| crystal | symmetry | case | method | result | expt. |
|---|---|---|---|---|---|
| LuInGa2O6 | R3 | -1.6% biaxial strain in the (0001) plane | DFT-PBEsol | lattice parameter a 5.163 Å; cell parameter along the c axis 14.41 Å; volumetric mass density 7.863 g cm⁻³; average nearest-neighbor distance ⟨dNN⟩ 1.976 Å; minimum distance from Lu to its nearest neighbors 2.114 Å; first-shell Lu bond distance (max.) 2.265 Å | - |
| CsZnMnF6 | Imma | - | PBE+U | lattice parameter a 7.300 Å; b 7.820 Å; cell parameter along the c axis 10.45 Å | - |
| RuCo3NiSi10 | Cm | - | DFT-r2SCAN | lattice parameter a 12.62 Å; b 3.767 Å; cell parameter along the c axis 9.362 Å; volumetric mass density 5.243 g cm⁻³; average nearest-neighbor distance ⟨dNN⟩ 2.304 Å; conventional unit-cell parameter β 118.5 deg | - |
| ErCo4B | P6/mmm | - | DFT-PBE | lattice parameter a 4.976 Å; cell parameter along the c axis 6.812 Å | a = 4.968 Å (CeCo4B type, 298 K) |